Calculated properties

* GaAl3P4 (space group P-43m), interstitial H, an ordered alloy: r2SCAN with HSE06 band edges (remark: a lower state may be missing) ε(+/-) − E_v 1.38 eV, E_c − ε(+/-) 0.92 eV
* H-terminated Ge(111) (one H per surface Ge atom), etch step (*Ge)GeH3 → *GeH + GeH2(g) (GeH2 leaving), 1.25 nm² slab model: r2SCAN+rVV10 (remark: the saddle covers only part of the step) change in the slab's outward dipole per simulation cell on going from the unreacted surface to the saddle point -0.13 e Å, q_Hirshfeld(reacting H, TS) -0.05 e
* monoclinic HfO2 (space group No. 14), Lu_Hf–Sn_Hf pair, charge 0, spin 1/2, about C1 symmetry, nucleus: Sn with 6 O at 2.00 to 2.13 Å, part of the defect, 2.68 Å from the atom with the most spin: PBEsol on HSE06 geometries (remark: the isotropic part lacks core polarization) isotropic ¹¹⁹Sn hyperfine coupling constant A_iso 85.0 MHz, anisotropic ¹¹⁹Sn hyperfine coupling constant b (A∥ = a + 2b) 3.32 MHz
* clean Rh(111) surface, band of the antisymmetric Mo-F stretch of F bonded to Mo and Rh (the lower in wavenumber of 2 such; one mode per cell) at the reacting site after the step MoF6 → MoF5* + F*, A_cell = 1.0 nm²: rev-vdW-DF2 (remark: not checked against measurements; the product may have lower forms) I_IR per cell (E ⊥ surface) 0.0 km/mol
* (101) surface of α-cristobalite SiO2 with 4.9 Q³ silanols/nm², band of the Si-O stretch of OH bonded to Si (mixed with the motion of the slab's own bonds; bend of OH bonded to Ge; 6 modes per cell) at the reacting site before the step Ge-O-H* + HfCl4 → Ge-O-HfCl3* + HCl (earlier: GeCl4 binds at O-H and loses Cl as HCl, then H2O replaces the grafted group's Cl with OH, releasing HCl (three times)), A_cell = 1.6 nm²: PBEsol (remark: not checked against measurements; rough, from few k-points) IR intensity per cell summed over both in-plane directions 720 km/mol
* bare, unpassivated (100) TiN, Ti atom (in Cl3Ti; bonded to 3 Cl, and to N and Ti of the surface) of the adsorbed product of the step TiCl4 → TiCl3* + Cl*, θ = 0.86 nm⁻²: r2SCAN ΔSCF on r2SCAN+rVV10 geometries (remark: not checked against measurements; not fully relaxed in its magnetic state; the product may have lower forms; may include a change of magnetic state; less sure for a transition metal in a compound) E_B(Ti 2p3/2) + Φ(adsorbate-free surface) − E_B(Ti 2p3/2 of Ti bonded to 4 Cl in gas-phase TiCl4) -8.55 eV, final-state (FS) term of the Ti 2p3/2 CLS (ref. Ti bound to 4 Cl in TiCl4 gas, adsorbate-free surface WF added) -4.74 eV
* single magnesium adatom at an A-type step, with its square microfacet, on Os(0001): RPBE total-energy difference, adatom at the base of the step minus adatom on the terrace -0.896 eV
* the reaction Al(dmap)(CH3)2* → Al(dmap)(CH3)* + CH3* on Al/Cu-terminated θ-CuAl2(101), dmap: 1-dimethylamino-2-propoxide: RPBE//rev-vdW-DF2 (remark: the surface itself rearranges) activation barrier relative to the adsorbed reactant 0.66 eV, E_TS − E(gas-phase reactant) 0.47 eV
* Pd adatom at a close-packed Pt(100) step: transition-state theory on r2SCAN+rVV10 (remark: this method missed its lab check on barriers; the program warned about an electronic state) ledge-diffusion hop rate per path along the step bottom at 25 °C 3200 s⁻¹, ledge-diffusion hop rate per path along the step bottom at 100 °C 210000 s⁻¹, ledge-diffusion hop rate per path along the step bottom at 250 °C 2.6e+07 s⁻¹, ledge-diffusion hop rate per path along the step bottom at 400 °C 3.7e+08 s⁻¹
* Ge4SeS3 (space group No. 2), Y_Ge, ordered alloy, 3-fold S-coordinated 2i site, mean neighbor distance 2.44 Å, growth limit where the defect forms most readily, μ − μ(element) = -5.18 eV for Y and 0 eV for Ge: r2SCAN+rVV10 with HSE06 band edges + a hydrogenic model with r2SCAN's band mass (remark: not converged with the cell's size; not checked against measurements) formation energy at the VBM for charge state 0 1.99 eV
* a 4-atom Nb cluster on Ag(111), unreacted with the surface: RPBE (remark: the same calculation in r2SCAN+rVV10 missed its lab check) energy of the heaped or upright form relative to the flat-lying form 0.49 eV
* wurtzite AlN with 8.33% Mg and 8.33% Si on the cation sublattice, (0001)-oriented film at 0% epitaxial strain, biaxial, one Al40Mg4Si4N48 special quasirandom structure, uniform switching through the hexagonal layered (h-BN-type) phase: LDA (remark: not checked against measurements) ferroelectric switching barrier 387.6 meV per formula unit, energy of the switched state relative to the initial state, with the dopant sites unchanged 2.0 meV per formula unit, spontaneous polarization P_s (half the switched charge along c) 136.2 μC cm⁻²
* amorphous In-Zn oxide (In:Zn = 1:2), O atom (bonded to 2 In and 2 Zn; 3.50 Å from the defect) at interstitial H (charge +1; as a hydroxyl; nearest metals In at 2.5 Å, In at 2.5 Å, In at 2.6 Å, In at 2.7 Å and In at 3.5 Å): LAK on r2SCAN geometries (remark: such values missed their lab check; a learned potential made the glass; includes a lasting rearrangement of the glass) NQCC C_Q for ¹⁷O -1.04 MHz
* wurtzite GaN (space group P63mc), As on N's site next to a vacancy of N, net spin 1 μB at charge +2 and 0 μB at charge +1: DD-r2SCAN (remark: one charge is never the lowest (negative U); such barriers missed their lab check, and real ones can be far lower) classical electron capture barrier at charge +2 from the configuration coordinate diagram 1.36 eV, Marcus activation energy for electron capture by the defect in charge state +2 1.69 eV, Marcus-theory energy barrier to hole capture, initial charge +1 0.00 eV
* aqueous Si–O hydrolysis (cluster: Si(OSiH3)2Cl-OSiH3, model for: SiO2, reagent: H2O, assisting species: H3PO4), 3 extra explicit H2O, [etchant] = 1 M, associative pathway: LC-ωPBE-D3(BJ)/SMD//B3LYP-D4 (remark: this method missed its lab check; a structure keeps a stray imaginary mode) maximum Gibbs energy rise from the reactants or any minimum to a later transition state at 25 °C 65.3 kJ mol⁻¹, log₁₀(k_TST/s⁻¹) per bond (25 °C, [etchant] = 1 M) 1.3
* ZrHfO4 (space group No. 7), La_Zr–Si_Hf pair, polar orthorhombic phase, Hf and Zr in alternate (001) planes, charge 0, spin 1/2, about C1 symmetry, nucleus: Zr with 7 O at 2.03 to 2.41 Å, 2.05 Å from the atom with the most spin: r2SCAN on HSE06 geometries (remark: a lower, rearranged state exists; the isotropic part lacks core polarization; in a test radical the isotropic part was over 25% off the all-electron value) ⁹¹Zr dipolar hyperfine term T (A∥ = a_iso + 2T) -0.63 MHz